First-principles data

With rev-vdW-DF2, we obtain for the reaction Ru(PhEt)(chd)* → Ru(chd)* + PhEt* on Ru(0001) precovered with 7.5 O per nm² (1.59 nm² cell, PhEt: ethylbenzene, chd: 1,3-cyclohexadiene) a transition-state Ru–C bond length for the bond being broken of 2.17 Å, an absolute value of the transition-state imaginary frequency, frozen slab of 114 cm-1, a transition-state net Bader charge of the adsorbate of 0.58 e and a zero-point vibrational energy correction to the forward reaction barrier of 0.04 eV.